optB88-vdW//rev-vdW-DF2 predicts that the reaction Mo(CH2CHCH2)Cp(CO)* → Mo(CH2CHCH2)(CO)* + (Cp)* on Mo(111) (remark: this method puts whole depositions too far uphill) has a reaction energy for separately adsorbed reactants and products of -0.51 eV.
transition-state theory on rev-vdW-DF2//r2SCAN+rVV10 predicts that the reaction O-H* + InMe3 → O-InMe2* + CH4 (first ligand exchange) on hydroxylated monoclinic ZrO2(-111), with 4.5 bridging OH per nm² (1.33 nm² cell) (remark: r2SCAN+rVV10 missed its lab check on barriers) has a log10 of the gas-surface reaction rate per available site (s⁻¹) at a reactant partial pressure of 1 Torr and 300 °C of 3.8, a log10 of the gas-surface reaction rate per available site (s⁻¹) at a reactant partial pressure of 1 Torr and 400 °C of 3.3, a log10 k for the surface reaction of the adsorbed reactant (k in s⁻¹, 100 °C) of 6.1, a log10 k for the surface reaction of the adsorbed reactant (k in s⁻¹, 200 °C) of 7.6, a log10 k for the surface reaction of the adsorbed reactant (k in s⁻¹, 300 °C) of 8.6 and a log10 k for the surface reaction of the adsorbed reactant (k in s⁻¹, 400 °C) of 9.3.
BEEF-vdW on rescaled rev-vdW-DF2 geometries gives substitutional Ag (Ru site, 0.2 Å deep) in Ru/Si-terminated RuSi(110) (CsCl prototype) (remark: the same calculation in rev-vdW-DF2 missed its lab check on pure metals; reference state: run without spin, though it may be magnetic) an energy change on moving the impurity to this site from an equivalent site 4.2 Å below the surface of -2.07 eV.
ωB97X-D3(BJ) gives gaseous Hf(MeCp)Me(OMe)⁺ (singlet, cation of: methoxo(methyl)(methylcyclopentadienyl)hafnium) a smallest hafnium–carbon internuclear separation (central atom to ligand) of 2.191 Å, a longest center-to-ligand Hf–C distance of 2.501 Å, a distance between the hafnium and oxygen atoms of 1.874 Å, a C-Hf-MeCp angle of 112 degrees, a C–Hf–O valence angle of 105 deg and a MeCp-Hf-O angle of 126 degrees.
ωB97M-V//ωB97X-D3(BJ) predicts that the gas-phase dissociation EtPO3H2 → CH2P(O)(OH)2 + CH3 (parent molecule: ethylphosphonic acid) (remark: not checked against measurements) has a BDE(0 K) of 3.88 eV.
RPBE//rev-vdW-DF2 gives the reaction HI* + O* → OH* + I* on Ru(0001) (remark: not checked against measurements) a reaction energy for separately adsorbed reactants and products of -1.57 eV.
HSE06 on r2SCAN geometries predicts that a Ga atom (bonded to 4 O; to 5 O without the defect; 2.17 Å from the defect) at an O vacancy (charge +2; the missing O was bonded to 1 In and 3 Ga; nearest metals Ga at 2.2 Å, In at 2.3 Å, Ga at 2.5 Å, Ga at 2.6 Å and Ga at 3.0 Å) in amorphous In-Ga-Zn oxide (In:Ga:Zn = 1:3:2) (remark: such values missed their lab check; a learned potential made the glass) has a ⁷¹Ga QCC (C_Q) of -14.1 MHz.
r2SCAN+rVV10 gives an adsorbed rhenium cluster of 3 atoms on graphene (lowest form found, unreacted with the surface) (remark: this method missed its lab check) a binding energy per atom relative to isolated adatoms (positive = bound) of 2.86 eV, an E_(N−1) + E1 − EN (adsorbed clusters and isolated adatom) of 3.96 eV, an energy per atom above the bulk-metal reference of 4.89 eV and a per-atom atomization energy of the supported cluster, to free atoms and the bare surface of 3.07 eV.
DD-RSH-CAM gives iridium substituting for silicon in β-silicon nitride an Ir–N nearest-neighbour bond length for charge +2 of 1.81 Å, an off-center displacement of Ir (charge state +2) of 0.19 Å, an Ir–N nearest-neighbour bond length for charge +1 of 1.81 Å, an off-center displacement of Ir (charge state +1) of 0.27 Å, an Ir–N nearest-neighbour bond length for charge 0 of 1.85 Å and an off-center displacement of Ir (charge state 0) of 0.35 Å.
harmonic transition-state theory on r2SCAN+rVV10//rev-vdW-DF2 gives the reaction CO* → C* + O* on Al/Ni-terminated NiAl(110) precovered with 8.5 CO per nm² (0.94 nm² cell) (remark: the same calculation in rev-vdW-DF2 missed its lab check on clean surfaces' barriers; the barrier may be too high, as the path starts above the reactants' lowest state; the saddle has no imaginary mode on a rigid slab; the surface itself rearranges; the saddle is mainly another motion than the bond's breaking) a lg(k_fwd/s⁻¹) at 200 °C of -8.7, a lg(k_fwd/s⁻¹) at 300 °C of -5.2, a lg(k_fwd/s⁻¹) at 400 °C of -2.7 and a log10 of the reactive sticking coefficient at 300 °C, neglecting site blocking by the layer of -17.8.
transition-state theory on optB88-vdW//r2SCAN+rVV10 predicts that the reaction HfCp(NMe2)3 → C11H22HfN3* + H* (by C-H scission; HfCp(NMe2)3 = (cyclopentadienyl)tris(dimethylamido)hafnium) at a full inhibitor layer of butylphosphonic acid (bound by BuPO3H2 → PC4H10O3* + ½ H2; 5.4 per nm²) on clean W(110) (1.48 nm² cell, gas at 10 Pa) (remark: not checked against measurements; a surface atom is drawn up, over an unknown barrier; from a constrained structure, not a true saddle; the final products' energy is unknown; with estimated vibrations) has a log10 of the site-normalised net rate (s⁻¹) at 150 °C, parallel reactions not considered of -114.1, a log10 of the site-normalised net rate (s⁻¹) at 250 °C, parallel reactions not considered of -93.7 and a log10 of the site-normalised net rate (s⁻¹) at 350 °C, parallel reactions not considered of -79.8.
RPBE on r2SCAN geometries gives tungsten diffusion by exchange with a vacancy in tetragonal iridium dioxide (space group No. 136) (on Ir's site, paired with a vacancy of Ir, rich limits set by the pure elements or spontaneous vacancies, ignoring other compounds) (remark: the same calculation in r2SCAN missed its lab check; a lower path may be missing; diffusion in real samples may be far faster) an Ir-rich activation energy for diffusion via equilibrium vacancies of 5.44 eV and an O-rich activation energy for diffusion via equilibrium vacancies of 3.62 eV.
PBEsol ΔSCF on r2SCAN+rVV10 geometries predicts that a surface O atom (bonded to 2 Ti, and to Hf of the adsorbate; level with the adsorbate-free surface's top heavy atom; one of 2 alike) beside the adsorbed product of the step HfCl4 → HfCl3* + Cl* on bare (101) surface of anatase TiO₂ (coverage 0.86 per nm²) (remark: its lab check passed, but had no case like this; the product may have lower forms) has an EB(O 1s) (adsorbate-free surface E_vac = 0, calibrated to one experimental line) of 535.88 eV and an O 1s chemical shift referenced to the substrate's own O 1s line of 0.21 eV.
rev-vdW-DF2 predicts that CH3O adsorbed on Ir(111) precovered with 11.6 F per nm² (1.03 nm² cell) has a Bader charge on the adsorbate (net) of -0.22 e, a ΔΦ_ads of -0.73 eV and a largest harmonic frequency of the adsorbed species of 3064 cm-1.
r2SCAN+rVV10 gives polar orthorhombic (Pca21) ZrO2 with Ca on 3.12% of the cation sites and Ta on 6.25% of the cation sites (stress-free, one quasi-random Zr29Ta2CaO64 cell) (remark: not checked against measurements) a computed band gap (counting any defect levels) of 4.1 eV.
r2SCAN with a full core hole predicts that an O atom (neighbours Ga at 1.83 Å (which has 4 O), In at 2.19 Å (6 O), In at 2.24 Å (6 O), Zn at 2.33 Å (5 O)) in a-InGaZnO (In:Ga:Zn = 4:2:3) (defect-free, quenched sample 3, 1 eV broadening, energy scale calibrated to ZnO's measured peak) (remark: not checked against measurements; a learned potential made the glass) has an O K-edge absorption cross section at the 1st of 2 peaks of 1.22 Mb and an oxygen K-edge photoabsorption cross section at peak 2 of 2 of 0.87 Mb.